First-principles data

Calculations on Sr<sub>2</sub>Ir<sub>3</sub>Ge<sub>5</sub> in Ibam, #72 with r²SCAN yield a heat of formation of -0.61 eV per atom.
Calculations on Sc<sub>3</sub>NbAl<sub>8</sub> in R3m, #160 with r²SCAN yield a 3d orbital population per Sc atom (occupied states) of 1.9, an E<sub>F</sub>-referenced center of mass of the occupied Sc 3d partial DOS of -1.59 eV, a 4d orbital population per Nb atom (occupied states) of 4.4, an E<sub>F</sub>-referenced center of mass of the occupied Nb 4d partial DOS of -1.69 eV, a 3p orbital population per Al atom (occupied states) of 2.4 and an E<sub>F</sub>-referenced center of mass of the occupied Al 3p partial DOS of -3.69 eV.
Calculations on YScPdGa in Amm2 with r²SCAN yield a 4d-projected local density of states at the Fermi level per eV per yttrium atom of 0.62, a 3d-projected local density of states at the Fermi level per eV per scandium atom of 0.76, a 4d-projected local density of states at the Fermi level per eV per palladium atom of 0.12, a 4s-projected local density of states at the Fermi level per eV per gallium atom of 0.020 and a 4p-projected local density of states at the Fermi level per eV per gallium atom of 0.55.
Calculations on SrZnOTe in Pnma, #62 with r²SCAN yield a r²SCAN energy gap without spin-orbit interaction of 2.40 eV.
Calculations on MnVSe<sub>4</sub> in C2/m, #12 with r²SCAN+rVV10 yield an elastic stiffness C11 of 46.1 GPa, an elastic stiffness C12 of 31.5 GPa, an elastic stiffness C13 of 29.6 GPa, an elastic stiffness C22 of 113 GPa, an elastic stiffness C23 of 23.2 GPa and an elastic stiffness C33 of 95.6 GPa.
With r²SCAN+rVV10, we obtain for C18H12N2O4 in P-1 a 2p orbital population per C atom (occupied states) of 2.7, a mean energy of the filled carbon 2p states measured from the valence band edge of -4.54 eV, a 1s orbital population per H atom (occupied states) of 0.7, a mean energy of the filled hydrogen 1s states measured from the valence band edge of -5.22 eV, a 2p orbital population per O atom (occupied states) of 4.4 and a mean energy of the filled oxygen 2p states measured from the valence band edge of -4.02 eV.
Calculations on C<sub>8</sub>H<sub>12</sub>I<sub>2</sub>Se in C2/c, #15 with r²SCAN+rVV10 yield an E_above_hull of 106 meV atom⁻¹, a cohesive energy E<sub>c</sub> of 4.21 eV per atom, a ρ of 2.78 g/cc and an energy of formation including the spin-orbit interaction of -0.062 eV per atom.
Calculations on CsTlAg<sub>2</sub>I<sub>4</sub> in I222, #23 with r²SCAN shifted to the HSE06 gap + spin-orbit coupling yield a long-wavelength refractive index of 2.14, a clamped-ion dielectric permittivity ε(∞) of 4.57, a refractive index at 589 nm of 2.27, a long-wavelength refractive-index anisotropy of 0.148, a double refraction for 589 nm light of 0.168 and an Abbe number of 11.
Calculations on SnGeOF<sub>2</sub> in C2/m, #12 with r²SCAN+rVV10 yield a mean atoms-in-molecules (AIM) charge on Sn of 1.50 e, a mean atoms-in-molecules (AIM) charge on Ge of 1.42 e, a mean atoms-in-molecules (AIM) charge on O of -1.31 e and a mean atoms-in-molecules (AIM) charge on F of -0.81 e.
With HSE06, we obtain for Np<sub>2</sub>O<sub>2</sub>IBr in P4mm, #99 a calculated E<sub>g</sub>^dir of 2.72 eV.
With r²SCAN, we obtain for Ca2Y3Pt2 in C2/m an elastic stiffness C11 of 68.2 GPa, an elastic stiffness C12 of 33.9 GPa, an elastic stiffness C13 of 26.7 GPa, an elastic stiffness C22 of 86.4 GPa, an elastic stiffness C23 of 36.6 GPa and an elastic stiffness C33 of 85.2 GPa.
With r²SCAN, we obtain for AgAu<sub>8</sub>Ga<sub>6</sub> in R-3, #148 an atomic volume of 18.7 Å³/atom.